First-principles data

According to r2SCAN+rVV10//rev-vdW-DF2, the reaction cyclo[C(CCH3)CHCH(O)CHCH]* → cyclo[C(CCH2)CHCH(O)CHCH]* + H* on Ru(10-11) (remark: not checked against measurements) has a reaction energy with each species adsorbed separately of -0.47 eV.
At the optB88-vdW//rev-vdW-DF2 level, the bimolecular surface reaction of MoOCl4 and SiH3 adsorbates to MoOCl3 and SiH3Cl adsorbates on the (321) face of molybdenum (remark: this method puts whole depositions too far uphill) shows a reaction energy with each species adsorbed separately of 0.16 eV.